InGaZnO4 (space group P2/m), P on O's site, with its cations ordered, on the O site with 2 Ga + 2 Zn neighbours at a mean 2.03 Å, net spin 1 μB at charge +2 and 0 μB at charge +1; HISS + one-dimensional multiphonon theory with HSE06 coupling (remark: one charge is never the lowest (negative U); depends on where the coupling is taken; such values missed their lab check badly, and real capture can be far faster); direct NMP hole capture cross section, 300 K, charge state +1 9e-20 cm²
TaN (space group P-6m2), WC-type crystal, [0001] tensile test, cell otherwise free to relax; RPBE (remark: not checked against measurements; in r2SCAN an instability sets in before the peak); engineering tensile strain at peak stress 30 %
two H trapped at one O vacancy in amorphous In–Zn–O with an In:Zn cation ratio of 1:5, averaged over sites; HSE06 (remark: a learned potential made the glass; not checked against measurements; the RPA puts such levels lower in energy); (+2/0) level's depth below the conduction band minimum -0.54 eV; E_c − E(+2/0), both charge states taken after any downhill hop -0.57 eV
the gas-phase dissociation ZnMe(CH2Ph) → ZnMe + CH2Ph; PBE0-D3(BJ)//ωB97X-D3(BJ) (remark: not checked against measurements); dissociation energy at 0 K 2.49 eV
gas-phase reaction W((CH3)3CN)2(N(CH3)2)2 → W((CH3)3CN)2(CH3NCH2) + HN(CH3)2; PBE0-D3(BJ) (remark: not checked against measurements; a species has a lower, rearranged form); enthalpy of reaction at 298 K 270.0 kJ mol⁻¹; reaction entropy at 298 K and 1 bar 177 J/(mol K)
the aqueous cleavage of the Si-N bond of Si(NHSiH3)F2-NHSiH3 (a cluster model of silicon nitride) by H3PO4, 3 further explicit waters, etchant at 1 mol/L, associative path; LC-ωPBE-D3(BJ)/SMD//B3LYP-D4 (remark: this method missed its lab check); relative free energy of the product complex (PC) at 25 °C, with the sum of the isolated reactants set to zero -35.5 kJ mol⁻¹
pristine monoclinic HfO2(-111), ligand transfer O* + CCl4 → O-CCl3* + Cl*, which hands Cl to a top Hf atom (originally bonded to 6 O), 1.31 nm² slab cell; r2SCAN+rVV10 (remark: the saddle may be that of another motion); zero-point energy correction to the activation barrier, relative to the adsorbed state -0.02 eV; zero-point energy correction to the transition-state energy, relative to the separated reactants 0.01 eV
one In atom on free-standing monolayer 1T-ZrS2 with one S vacancy in the upper face; r2SCAN+rVV10 (remark: this method missed its lab check; a site away from the opening is lower); E_b at the lowest-energy site, relative to the free atom (positive = bound) 2.35 eV; relative energy of the deepest site (zero: In atom in its bulk) 0.30 eV; energy of the most strongly bound site measured from the adatom state on the pristine sheet 0.13 eV
an O vacancy near the interface of amorphous SiO2 on amorphous InGaZnO4 (model 2), 1.2 Å into the amorphous InGaZnO4 from interface 1, total charge 0, reaction: the O vacancy + H2 → 2 H on its cations; r2SCAN + transition-state theory with a kT/h prefactor (remark: one path at one site in one model; not checked against measurements); order of magnitude, log10(k/s⁻¹), of the forward rate with zero-point vibrational energy correction at 125 °C -0.1; order of magnitude, log10(k/s⁻¹), of the forward rate with zero-point vibrational energy correction at 400 °C 5.4
first transition state in the aqueous cleavage of the Ge-Ge bond of GeH2(OH)-GeH3 (a cluster model of germanium) by water, 3 further explicit waters, in pure water, direct path with no adduct; at this point: Ge-O forms, Ge-Ge breaks and H transfer; B3LYP-D4/C-PCM; germanium–germanium separation along the bond to the leaving group 3.459 Å; imaginary frequency magnitude 45 1/cm; Ge···O distance for the bond being formed 1.844 Å; ∠(incoming group···central atom–leaving group) 173 degrees
gas-phase reaction ZnCl(NiPr2) → ZnCl + NiPr2; a collision-limit estimate on r2SCAN-D4//PBE0-D3(BJ) (remark: not checked against measurements); upper-limit estimate of log10(k_∞ / s⁻¹) at T = 200 °C -11.8; upper-limit estimate of log10(k_∞ / s⁻¹) at T = 300 °C -6.5; upper-limit estimate of log10(k_∞ / s⁻¹) at T = 400 °C -2.8
gas-phase reaction PCl2(SH) → PCl2 + SH; a collision-limit estimate on ωB97M(2)//PBE0-D3(BJ) (remark: not checked against measurements); upper-limit estimate of log10(k_∞ / s⁻¹) at T = 200 °C -11.4; upper-limit estimate of log10(k_∞ / s⁻¹) at T = 300 °C -6.4; upper-limit estimate of log10(k_∞ / s⁻¹) at T = 400 °C -2.9